## gallium(III) nitride (GaN), defect pair of a vacancy on the Ga sublattice and Ca at the Ga position, spin magnetic moments of 2 and 1 μB in charge states +2 and +1, respectively
DD-r2SCAN + one-dimensional multiphonon theory with HSE06 coupling results
remark: the same atoms are lower as another defect; the carrier changes its orbital on the way; such values missed their lab check badly, and real capture can be far faster
direct multiphonon hole capture cross-section at 300 K, charge state +1: 5.2e-17 cm²

## baddeleyite-type hafnium dioxide, defect pair of a vacancy on the O sublattice and S at the O position, O sites: CN = 3 to Hf, d_avg = 2.08 Å, and CN = 3 to Hf, d_avg = 2.08 Å, M = 1 μB (q = +1), 0 μB (q = 0), metastable at q = 0
HSE06 + one-dimensional multiphonon theory results
remark: other routes probably dominate; depends on where the coupling is taken; such values missed their lab check badly, and real capture can be far faster
electron capture cross-section σ_n at 300 K via direct multiphonon emission, defect charge q = +1 before capture: 2.7e-18 cm²
electron capture cross-section σ_n at 150 K via direct multiphonon emission, defect charge q = +1 before capture: 3.8e-18 cm²
electron capture cross-section σ_n at 450 K via direct multiphonon emission, defect charge q = +1 before capture: 2.3e-18 cm²
direct multiphonon rate coefficient for electron capture at T = 300 K into the defect with initial charge q = +1: 2.5e-11 cm³/s
apparent activation energy for thermally activated electron capture, from σ_n(T) near 300 K, capture at charge +1: -0.01 eV

## silicon (Si), substitutional Ir, spin magnetic moments of 0 and 1 μB in charge states +1 and 0, respectively
r2SCAN + one-dimensional multiphonon theory with HSE06 coupling results
remark: the carrier changes its orbital on the way; from an extrapolated curve; other routes probably dominate; such values missed their lab check badly, and real capture can be far faster
direct multiphonon hole capture cross-section at 300 K, charge state 0: 7.2e-18 cm²

## monoclinic zirconium oxide, Cu at the Zr position, spin magnetic moments of 2 and 1 μB in charge states +1 and 0, respectively
HISS + one-dimensional multiphonon theory with HSE06 coupling results
remark: the same atoms are lower as another defect; the host also self-traps holes; near or past the s-wave limit, so it only shows fast capture; such values missed their lab check badly, and real capture can be far faster
direct multiphonon hole capture cross-section at 300 K, charge state 0: 3.2e-14 cm²

## α-aluminium oxide, defect pair of H at an interstitial site and Si at the Al position, spin magnetic moments of 0 and 1 μB in charge states 0 and -1, respectively
HISS + one-dimensional multiphonon theory with HSE06 coupling results
remark: from an extrapolated curve; such values missed their lab check badly, and real capture can be far faster
electron capture cross-section σ_n at 300 K via direct multiphonon emission, defect charge q = 0 before capture: 4.9e-14 cm²

## 4H-SiC (space group P63mc), Al on Si's site next to a vacancy of C, on the hexagonal site of C and the quasi-cubic site of Si, net spin 0 μB at charge +1 and 1 μB at charge 0, in a metastable form at charge +1
HSE06 + one-dimensional multiphonon theory results
remark: from an extrapolated curve; other routes probably dominate; such values missed their lab check badly, and real capture can be far faster
electron capture cross-section σ_n at 300 K via direct multiphonon emission, defect charge q = +1 before capture: 2.4e-16 cm²
electron capture cross-section σ_n at 150 K via direct multiphonon emission, defect charge q = +1 before capture: 2.9e-16 cm²
electron capture cross-section σ_n at 450 K via direct multiphonon emission, defect charge q = +1 before capture: 3.1e-16 cm²
direct multiphonon rate coefficient for electron capture at T = 300 K into the defect with initial charge q = +1: 4.8e-09 cm³/s
apparent activation energy for thermally activated electron capture, from σ_n(T) near 300 K, capture at charge +1: 0.01 eV

## aluminum nitride (AlN), Os at the Al position, spin magnetic moments of 1 and 2 μB in charge states 0 and -1, respectively
HSE06 + one-dimensional multiphonon theory results
remark: such values missed their lab check badly, and real capture can be far faster
electron capture cross-section σ_n at 300 K via direct multiphonon emission, defect charge q = 0 before capture: 4.5e-20 cm²
electron capture cross-section σ_n at 150 K via direct multiphonon emission, defect charge q = 0 before capture: 3.5e-20 cm²
electron capture cross-section σ_n at 450 K via direct multiphonon emission, defect charge q = 0 before capture: 8.3e-20 cm²
direct multiphonon rate coefficient for electron capture at T = 300 K into the defect with initial charge q = 0: 9.6e-13 cm³/s
apparent activation energy for thermally activated electron capture, from σ_n(T) near 300 K, capture at charge 0: 0.03 eV